Simulation summary

formula & system & functional & remark & result \\
\hline
the reaction CH3CH2OH* → CH3CH2O* + H* on Ir(111) precovered with 3.1 acac per nm² & 1.61 nm² cell, acac: acetylacetonate & optB88-vdW//rev-vdW-DF2 & the same calculation in rev-vdW-DF2 missed its lab check on clean surfaces' barriers; the layer has a lower arrangement that the search missed; the layer rearranges into a lower form than its reference; the search may have missed a lower arrangement of the layer; any barrier to entering the layer is left out & E$_{TS}$ relative to the gas-phase reactant 0.32 eV \\
gaseous CFClBrI & name: bromochlorofluoroiodomethane & binary-encounter-Bethe (BEB) theory on G0W0 levels//ωB97X-D3(BJ) & not checked against measurements & total ionization cross section at an incident electron energy of 12 eV 0.771 Å²; total ionization cross section at an incident electron energy of 15 eV 2.99 Å²; total ionization cross section at an incident electron energy of 20 eV 6.46 Å²; total ionization cross section at an incident electron energy of 30 eV 11.1 Å²; total ionization cross section at an incident electron energy of 50 eV 14.6 Å²; total ionization cross section at an incident electron energy of 70 eV 15.1 Å² \\